DFT results

1. TiTaN$_2$ (No. 141), hydrogen trapped by the titanium vacancy: RPBE on rescaled r2SCAN geometries (remark: not checked against measurements; the real crystal is probably full of vacancies, unlike this ideal one) common logarithm of the vacancy content per matrix atom that puts half of the H in H–vacancy complexes at 100 °C -15.1, common logarithm of the vacancy content per matrix atom that puts half of the H in H–vacancy complexes at 400 °C -8.5, common logarithm of the vacancy content per matrix atom that puts half of the H in H–vacancy complexes at 800 °C -5.5